Calculated properties

Task: estimate the DFT-r2SCAN result for FeCoSn in P63/mmc.
Answer: near-Fermi-level density of states (DOS, window half-width ≈ 0.2 eV) 0.748 states/eV per atom, spin polarization near E_F -64.85 % and largest atomic spin magnetic moment 2.907 μ_B

Task: estimate the LDA (VWN) result for Al4Pd5Sc in P4/mmm, tetragonal.
Answer: near-Fermi-level density of states (DOS, window half-width ≈ 0.2 eV) 0.444 states/eV per atom